Computed values

We ran DFT-r2SCAN on an extra H atom at the dangling bond of a C atom bound to three Si atoms near the interface of SiO2 on the (0001) and (000-1) faces of 4H-SiC (1.0 Å into the 4H-SiC from interface 2, the C face, (000-1), of 4H-SiC against SiO2) (remark: one site in one model; shallow levels aren't counted; a lower structure may be missing) and found that its stable charge across the gap of 4H-SiC is 0.00 e.